First-principles data

Q: What does r²SCAN+rVV10//rev-vdW-DF2 give for SiHOH* dissociation into OH* and SiH* on Ru(10-15) (remark: not checked against measurements)?
A: The reaction energy with each species adsorbed separately is -0.81 eV.

Task: estimate the rev-vdW-DF2//r²SCAN+rVV10 result for the reaction MoOCl4 → MoCl4* + O* at a full inhibitor layer of 3-hexyne (bound by hexyne → C6H9* + ½ H2; 3.3 per nm²) on bare Mo(110) (1.54 nm² cell) (remark: not checked against measurements).
Answer: ΔEr for forming the adsorbed products from the non-interacting reactants -1.60 eV